Computed values

We ran ωB97M-V/SMD//B3LYP-D4 on Si-N bond breaking by acid hydrolysis (H3O⁺ in water, Si3N4 cluster model Si(NH2)2F-N(SiH3)2) (with 3 extra explicit water molecules and 1 M etchant, via an associative route) (remark: this method missed its lab check; probably overstates the barrier, as another protonated group would leave first; ωB97M-V's Si-N barriers are far below those from measured etch rates) and found that its Gibbs energy barrier at 25 °C (largest rise from the reactants or any minimum reached first) is 46.0 kJ/mol and its log10 of the Eyring rate per bond in s⁻¹ (25 °C, 1 mol/L of etchant) is 4.7.
When the etch step (*O)2Si(OH)2 + H2O(g) + H2O(g) → (*O)Si(OH)3 + *OH + H2O(g) (H2O breaking the Si-O back bond, with a second H2O as the proton's relay; once the site has reacted with 1 H2O) on α-cristobalite SiO2(101) with 4.9 single silanols per nm² (1.63 nm² cell) is calculated with HSE06-D3(BJ)//r2SCAN+rVV10 (remark: r2SCAN+rVV10 missed its lab check on barriers; a higher saddle may lie on the way), the activation barrier (from the adsorbed state) is 1.38 eV, the transition-state energy (relative to the separated reactants) is -0.01 eV and the reverse barrier (from the adsorbed products) is 0.76 eV.
When a substrate-free ZrO2 film 6 cation layers thick, cut parallel to the (100) plane of the monoclinic P21/c crystal (28 Å² surface cell, 2 H2O added to each of the top and bottom faces) is calculated with HSE06 on r2SCAN+rVV10 geometries (remark: not checked against measurements; sensitive to the arrangement of H; the k-mesh can miss a band edge), the ionisation energy (mean of both faces) is 7.56 eV, the electron affinity (mean of both faces) is 2.19 eV and the theoretical band gap (counting any surface states) is 5.38 eV.
When P solute atom at the Σ3 (112) symmetric tilt grain boundary about [1-10] in fcc Ir (areal solute density 1/0.72 nm⁻²) is calculated with DFT (r2SCAN) (remark: only its sign was checked against measurements), the Rice-Wang change in the work of separation per solute atom (negative if embrittling) (solute at its most stable site on either fracture surface) is -2.58 eV and the change in the work of separation per area (solute at its most stable site on either fracture surface) is -0.57 J/m².
We ran DFT (r2SCAN) on an O atom (bonded to 2 In, 1 Ga and 1 Zn; 2.57 Å from the defect) at interstitial H (charge -1; as H on metal; nearest metals In at 1.8 Å, Zn at 2.0 Å, In at 2.8 Å, Ga at 2.9 Å and Zn at 3.2 Å) in amorphous indium gallium zinc oxide with an atomic ratio of In:Ga:Zn = 1:3:2 (remark: such values missed their lab check; a learned potential made the glass; usually not the lowest form at this charge) and found that its quadrupole coupling C_Q of ¹⁷O is 3.82 MHz and its field-gradient asymmetry η is 0.80.
When an ordered monolayer of the carboxylic acid C9H18O2 (R-COOH → RCOO* + ½ H2, R = octyl) on bare (0001)-oriented cobalt surface (surface density 3.81 molecules per nm², 1 in each cell) is calculated with rev-vdW-DF2, the number of gauche bonds in the tails is 0 per cell, the mean number of bonds to the surface is 2 per molecule and the mean bond length from the molecule's O to the surface's Co is 1.97 Å.
We ran HSE06-D3//r2SCAN+rVV10 on Ti(OiPr)4 adsorbed on bare monoclinic HfO2(-111) (non-dissociative adsorption, θ = 0.57 nm⁻²) (remark: not checked against measurements) and found that its adsorption energy (negative if bound) is -4.07 eV.
We ran DFT (r2SCAN) on an unsupported Ø 0.57 nm nanowire with [111] axial orientation, made of IrAl (space group Pm-3m) (modeled as a periodic Al5Ir5 cell of 10 atoms) and found that its density of states at the Fermi level (broadened, with the Fermi level inside its gap) is 0.324 states/(eV atom).